First-principles data

Compound, Symmetry, System, Theory, Remark, Result
Al/Ir-terminated IrAl(110) with adsorbed AlH3, -, -, optB88-vdW//rev-vdW-DF2, the same calculation in rev-vdW-DF2 missed its lab check on binding energies; a bond is so stretched that an adsorbate may be little more than its pieces, harmonic free energy of adsorption at 10 Pa (200 °C) -2.30 eV; harmonic free energy of adsorption at 10 Pa (300 °C) -2.06 eV; harmonic free energy of adsorption at 10 Pa (400 °C) -1.83 eV
reaction [Fe(H2O)6]²⁺ + C3H3N2⁻ ⇌ [Fe(C3H4N2)(OH)(H2O)4]⁺ + H2O in aqueous solution, -, "ligand, in any protonation state: imidazole", PBE0-D3(BJ)/SMD//B3LYP-D4 with no outer waters, the same calculation in ωB97M-V/SMD missed its lab check; the method's mean absolute error on like measurements is 8.8 log units, log10 of the binding constant at 25 °C 11.8
low-density amorphous structure of InGaZnO4 at 5.24 grams per cubic centimetre, -, "Zn atom (bonded to 4 O at 1.88 to 2.21 Å), defect-free, melt-quenched sample 2", r2SCAN, "such values missed their lab check; a learned potential made the glass; the sign means little, as η is near 1", quadrupole coupling C_Q of ⁶⁷Zn 31.1 MHz; field-gradient asymmetry η 0.98
sinoite (disilicon dinitride oxide), -, "silicon vacancy defect, charge +1, spin 1/2, about C1 symmetry, nucleus: Si with 1 O at 1.62 Å and 3 N at 1.72 to 1.73 Å, 4.3 Å from the atom with the most spin", r2SCAN on HSE06 geometries, the state is in doubt, net spin on the atom (in its Voronoi cell) 0.000 electrons
"CF4 adsorbed on Ru(0001), with a quarter layer of O in hcp hollows (2×2)", -, "coverage 0.99 per nm², intact", r2SCAN+rVV10, not checked against measurements, adsorption energy (negative if bound) -0.32 eV
free-standing 1T-HfSe2 monolayer with N at the Se site, -, -, r2SCAN+rVV10, -, most stable charge with Fermi level in mid gap -1 e
N-(trimethylsilyl)dimethylamine on clean W(110), -, "intact molecule, surface coverage 0.88 nm^-2", vdW-DF2, the same calculation in r2SCAN+rVV10 missed its lab check, adsorption energy (negative if bound) -0.63 eV
the aqueous equilibrium [Fe(CN)(H2O)5]⁺ + CN⁻ ⇌ [Fe(CN)2(H2O)4] + H2O, -, "ligand, in any protonation state: cyanide", PBE0-D3(BJ)/SMD//B3LYP-D4 with 12 explicit outer waters, the same calculation in ωB97M-V/SMD missed its lab check; the method's mean absolute error on like measurements is 2.2 log units, log10 of the binding constant at 25 °C 6.1
anatase-phase TiO2 with 1 Ti replaced by Al and 1 O replaced by Cl in a cell of 8 formula units, -, "minimum-energy configuration among those examined, symmetry P1, at zero applied stress", DD-PBE0 on r2SCAN+rVV10 geometries, not checked against measurements, calculated band gap 3.65 eV
[TiCl(OH)4]⁻(aq), -, "trigonal bipyramidal, S = 0", B3LYP-D4/C-PCM with no outer waters, -, O-H bond length of the most positive H 0.970 Å; zero-point energy 133.1 kJ/mol; coordination number of Ti 5
gaseous FeCl(CO)2, -, name: dicarbonylchloroiron, ωB97M-V//ωB97X-D3(BJ), a ground state's spin is unsure, ground-state spin multiplicity 4
an O vacancy near the interface of amorphous SiO2 on amorphous InGaZnO4 (model 2), -, "2.1 Å into the amorphous InGaZnO4 from interface 2, at a site bonded to 1 Ga + 2 In + 1 Zn", HISS, one site in one model; not converged with the cell's size; a charge may be bound only by the small cell; a lower structure may be missing; the same calculation in HSE06 missed its lab check, effective correlation energy U (charge +1) -2.02 eV
"Ru_2 cluster on NH2/H-terminated Si(100)-(2×1) (one NH2 and one H per dimer, all NH2 on the same side of the dimer row)", -, "lowest-energy motif found, surface reactions not excluded", PBEsol, "the same calculation in r2SCAN+rVV10 missed its lab check; an atom lies within the surface; it reacts with the surface, and a lower structure may well be missing", energy per atom relative to the bulk metal 1.41 eV; binding energy per atom against free atoms (positive if bound) 6.36 eV
gas-phase reaction H2O + cyclo[OSiH2OSiH2] → HOSiH2OSiH2OH, -, second reactant: a molecular model of a siloxane ring of two Si; surface modeled: silica, ωB97M-V//ωB97X-D3(BJ), not checked against measurements, reaction enthalpy at 298 K -123.1 kJ/mol; Gibbs energy of reaction at 100 °C and 1 bar -82.8 kJ/mol; Gibbs energy of reaction at 200 °C and 1 bar -71.2 kJ/mol; Gibbs energy of reaction at 300 °C and 1 bar -59.7 kJ/mol; Gibbs energy of reaction at 400 °C and 1 bar -48.3 kJ/mol
molybdenite (molybdenum disulfide), "P63/mmc, no. 194", strontium atom occupying a molybdenum lattice site, G0W0 from r2SCAN + r2SCAN+rVV10 relaxation energies, a lower state may be missing; a doubtful quasiparticle; not converged with the cell's size; not checked against measurements, transition level above valence band (-1/-2) 0.92 eV
V_N defect in the interface region of Si3N4 on Si(111), -, "2.2 Å into the a-Si3N4 layer from interface 2, bonded to 3 Si, E_F at E_V(Si), reference: N2 molecules", HISS, one site in one model; not checked against measurements, formation energy (charge +1) 4.34 eV; formation energy (charge 0) 5.59 eV; formation energy (charge -1) 5.30 eV